DFT results

Crystal; System; Theory; Remark; Gibbs energy of activation at 25 °C taken as the largest increase from the reactants or any preceding minimum [kJ mol⁻¹]; per-bond log10 TST rate (rate in s⁻¹) for 1 M etchant at T = 25 °C
aqueous Si-O scission with HF as the etching species (Si(OSiH3)2(OH)-OH cluster for SiO2); microsolvated by 3 extra waters, 1 mol/L etchant, associative route; PBE0-D3(BJ)/SMD//B3LYP-D4; this method missed its lab check; 57.4; 2.7